Calculated properties

When the MeCpRh(CHD) + O2 thermal ALD process for Rh on Rh(211) (doses: 10 Pa for 2 s then 100 Pa for 10 s, with 5 s purges, chd: 1,3-cyclohexadiene) is calculated with a mean-field microkinetic model on r2SCAN+rVV10//rev-vdW-DF2 (worse than guessing on published processes) (remark: this model missed its lab check; every site acts as a step edge in the model; the precursor already loosens a ligand as it lands; the model has no sink for the precursor's carbon, so any that stays limits growth; crowding rests on a rough rule; saturation is unsure, as dense layers rebuild the surface; the slab's lower magnetic state isn't used; self-limited growth), the net Rh GPC at 200 °C is 6.9 atoms/nm², the net Rh GPC at 300 °C is 6.8 atoms/nm² and the net Rh GPC at 400 °C is 11 atoms/nm².